We ran r2SCAN+U on Sr2V2O5 (space group Ama2) and found that its density is 4.82 g/cm³ and its energy above competing phases is 28 meV/atom.